DFT results

1. gas-phase dissociation Al(OiPr)3⁻ → Al(OiPr)2 + OiPr⁻: ωB97M-V//ωB97X-D3(BJ) (remark: not checked against measurements) dissociation energy at 0 K 3.39 eV
2. aqueous half-reaction [Ir(OH)5(H2O)]⁻ + e⁻ ⇌ [Ir(OH)5(H2O)]²⁻: LC-ωPBE-D3(BJ)/SMD//B3LYP-D4 with no outer waters and a literature proton hydration energy (remark: the same calculation in ωB97M-V/SMD missed its lab check; the method's mean absolute error on like measurements is 0.44 V) standard reduction potential vs SHE -0.68 V
3. clean (100) surface of TiN, reaction [C2H6N]* + Mo(C6H6)2 → [C2H6N]Mo(C6H6)* + C6H6 at a full inhibitor layer of bis(dimethylamino)dimethylsilane (bound by SiMe2(NMe2)2 → SiC4H12N* + C2H6N*; 1.1 per nm²), less one molecule per cell,, surface cell area 1.78 nm²: r²SCAN+rVV10 (remark: not checked against measurements; a structure isn't fully relaxed; from a constrained structure, not a true saddle; its electronic state is in doubt) transition-state energy (relative to the separated reactants) 1.46 eV
4. cyclo[CH2CH2CH2CH2CH2CH2] adsorbed on Si-terminated Mo5Si3(110): rev-vdW-DF2 zero-point energy change on adsorption 0 eV, net Bader charge on the adsorbate -0.07 e, work function change on adsorption (one adsorbate per 1.01 nm²) -0.17 eV, highest harmonic wavenumber of the adsorbate 2955 cm-1
5. O3 adsorbed on bare β-Si3N4(0001), coverage 0.67 per nm², intact: r²SCAN+rVV10 (remark: the surface is metastable, as it has a lower form; at best metastable, as a reacted form is lower in r2SCAN+rVV10) deformation energy of the surface 1.99 eV, deformation energy of the adsorbate 1.81 eV, interaction energy of the deformed adsorbate and surface -7.30 eV, nonlocal dispersion term of the adsorption energy -0.22 eV, zero-point energy change on adsorption 0.05 eV, highest harmonic wavenumber of the adsorbate 864 cm-1
6. RuO₄/AlN(101̄0) adsorption system with a bare substrate, molecularly adsorbed at 1.08 per nm²: HSE06-D3//r²SCAN+rVV10 (remark: not checked against measurements; partly dissociated, with a bond stretched by over 18%; the gap nearly closes, so it's sensitive to the cell and method) adsorption energy (negative if bound) -4.64 eV
7. reaction TiCpCl3* → TiCpCl2* + Cl* on Si-terminated C54-TiSi2(111): optB88-vdW//rev-vdW-DF2 (remark: this method puts whole depositions too far uphill) reaction energy (each species adsorbed separately) -0.19 eV
8. 4H-SiC (P63mc), Mo on Si's site, on the quasi-cubic site of Si, net spin 2 μB at charge 0 and 3 μB at charge -1: DD-r²SCAN (remark: the spin is unsure; such values missed their lab check) relaxation energy (charge 0, from the geometry of charge -1) 0.34 eV, Huang Rhys factor (charge 0, from the geometry of charge -1) 5.0, effective phonon energy (charge 0, along the 0/-1 configuration coordinate) 58 meV, relaxation energy (charge -1, from the geometry of charge 0) 0.28 eV, Huang Rhys factor (charge -1, from the geometry of charge 0) 4.5, effective phonon energy (charge -1, along the 0/-1 configuration coordinate) 52 meV
9. the reaction SiH2N(C(CH3)(NCH(CH3)2))(CH(CH3)2)* → iPr-amd* + SiH2* on Co/Si-terminated CoSi(100), iPr-amd: N,N'-diisopropylacetamidinate: RPBE//rev-vdW-DF2 activation barrier from the adsorbed reactant 0.19 eV
10. CH₃CH* dissociation into CH₃* and CH* on the Al/Ir-terminated IrAl(110) surface: optB88-vdW//rev-vdW-DF2 (remark: the same calculation in rev-vdW-DF2 missed its lab check) activation barrier from the adsorbed reactant 1.26 eV
11. layered hexagonal (held flat) GaN with Gd on 8.33% of the cation sites, clamped to the wurtzite phase's (0001) plane at -2% biaxial strain, one quasi-random Ga44Gd4N48 cell: r²SCAN+rVV10 mean Bader charge of Ga 1.65 e, mean Bader charge of Gd 1.95 e, mean Bader charge of N -1.67 e
12. hydroxylated monoclinic HfO2(-111), with 2.3 terminal OH and 2.3 bridging OH per nm², Si atom (in C3H7Cl2Si; bonded to C and 2 Cl, and to 2 O of the surface) of the adsorbed product of the step O-H* + Si(nPr)Cl3 → O-Si(nPr)Cl2* + HCl, coverage 0.76 per nm²: HSE06 ΔSCF on r²SCAN+rVV10 geometries (remark: not checked against measurements; the product may have lower forms) core-level Si 2p3/2 binding-energy shift (relative to Si bonded to C and 3 Cl in gaseous Si(nPr)Cl3) -1.97 eV